rev-vdW-DF2//r²SCAN+rVV10 gives the reaction O-MoCl4* + HCOOH → O-MoCl3(O2CH)* + HCl (co-reactant's ligand exchange; following O-H* + MoCl5 → O-MoCl4* + HCl; the grafted Mo is bonded to one O of the surface) on OH-terminated α-cristobalite SiO2(101), 4.9 single SiOH/nm² (1.63 nm² surface cell) (remark: not checked against measurements) a reactant adsorption energy (negative if bound) of -0.78 eV, a reaction energy from separated reactants to separated products of -0.10 eV and a product-complex energy relative to the separated reactants (products adsorbed, not yet desorbed) of -0.14 eV.
HSE06-D3(BJ)//r²SCAN+rVV10 with a ωB97M-V cluster correction predicts that the reaction SiCl2(g) → SiCl2* (addition to dangling bonds; the Si atom bridges the two sites) at the two atoms of one dimer (bare Ge and bare Ge) on otherwise H-covered Si(001)-2×1 (2.36 nm² cell) (remark: not checked against measurements; one of the step's bonds has already formed) has a reactant adsorption energy (negative if bound) of -1.22 eV.
HSE06-D3(BJ)//r²SCAN+rVV10 predicts that the etch step (*N)2SiF2 + HCl(g) → (*N)SiClF2 + *NH (HCl breaking the Si-N back bond; once the site has reacted with 1 HF) on a-Si3N4 surface at coverages of 4.3 nm⁻² for NH2 and 4.3 nm⁻² for NH (at the silicon atom that originally has 1.59 and 1.61 Å Si-F bonds and 1.73 and 1.75 Å Si-N bonds, losing the 1.73 Å bond, 1.16 nm² per cell) (remark: not checked against measurements; one patch of a glass that a learned potential made; one site of one small amorphous model; the surface is metastable, as it has a lower form) has an E_ads of the reactant (negative if bound) of -0.39 eV.
r²SCAN+rVV10 gives the etch step (*Si)2(*SiBr)SiBr + H2O(g) → (*Si)2SiBr(OH) + *SiHBr (H2O breaking the Si-Si dimer bond) on Si(100)-(2×1):Br with one Br per dimer atom (1.18 nm² surface cell) (remark: not checked against measurements) an E_ads of the reactant (negative if bound) of -0.19 eV and a reaction energy from separated reactants to product of 0.13 eV.